Simulation summary

LDA predicts that Zn15BeO16 (space group Cm) has a heat of formation of -1.75 eV per atom.
HSEsol predicts that monoclinic In<sub>15</sub>RhTe<sub>8</sub>S<sub>16</sub> (space group Cm) has a heat of formation of -0.52 eV per atom.
r2SCAN predicts that A7 Sb (nonmagnetic calculation) has a heat of formation of 0.00 eV per atom. Experiment gives Sb (amorphous, IV explosive) a formation enthalpy of 2.54 kcal/mol (298 K).
r2SCAN+rVV10 gives triclinic TaVReS<sub>6</sub> (space group P1) a heat of formation of -1.02 eV per atom.
r2SCAN+rVV10 gives CuBi (space group Pmma) a heat of formation of 0.08 eV per atom.
HSE06 predicts that orthorhombic MgV<sub>4</sub>O<sub>8</sub> (space group Imm2) has a heat of formation of -2.66 eV per atom.
r2SCANh predicts that hexagonal La<sub>2</sub>O<sub>3</sub> has a heat of formation of -3.71 eV per atom. When La2O3 (P-3m1) is measured, the formation enthalpy is -1793.7 kJ/mol (A-type hexagonal).
r2SCAN+rVV10 predicts that tetragonal Ag<sub>3</sub>MnF<sub>7</sub> (space group P4/mnc) has a heat of formation of -1.90 eV per atom.